Calculated properties

When substitutional chlorine on the oxygen site in monoclinic WAlO4 (space group C2/m) (site 4i at 0.1 0 0.8) is calculated with r2SCAN with HSE06 band edges (remark: further charges may be stable), the E(+/0) - E_VBM is 1.52 eV and the E_CBM - E(+/0) is 0.82 eV.
We ran r2SCAN with HSE06 band edges on Pt vacancy in Ca2PtSnO6 (space group P21/c) (in the growth that favours it most) (remark: further charges may be stable) and found that its ΔHf (EF = E_VBM + Eg/2) is 5.12 eV.